DFT results

Task: estimate the BEEF-vdW result for Cu<sub>3</sub>IrMg<sub>2</sub> (R-3m).
Answer: volume per atom 15.2 Å^3/atom